* ion-pair dissociation of gaseous SiBr into Si⁺ and Br⁻ by electron impact: CCSD(T)//ωB97X-D3(BJ) (remark: not checked against measurements) thermochemical threshold at 0 K 8.52 eV
* gas-phase DEA reaction C2H5Br + e⁻ → CH2BrCH2 + H⁻, parent molecule: bromoethane: ωB97M-V//ωB97X-D3(BJ) (remark: not checked against measurements) thermochemical threshold at 0 K 3.45 eV
* gas-phase dissociative electron attachment e⁻ + BH2(OMe) → BH(OMe)⁻ + H: ωB97M-V//ωB97X-D3(BJ) (remark: not checked against measurements) thermochemical threshold at 0 K 4.32 eV
* process ZrCl2Br2(g) + e⁻ → ZrClBr2(g) + Cl⁺(g) + 2e⁻: r2SCAN-D4//ωB97X-D3(BJ) (remark: not checked against measurements) thermochemical threshold at 0 K 17.96 eV